Simulation summary

HSE06 on r2SCAN+rVV10 geometries gives HfO2 in the tetragonal P42/nmc phase with 18.8% silicon substitution on the cation sublattice (zero stress, one Hf26Si6O64 special quasirandom structure (SQS)) (remark: the same calculation in r2SCAN+rVV10 missed its lab check; the monoclinic phase is strongly distorted; the tetragonal cell is distorted, and is tetragonal only on average) an energy relative to the monoclinic phase of -19.5 meV per formula unit.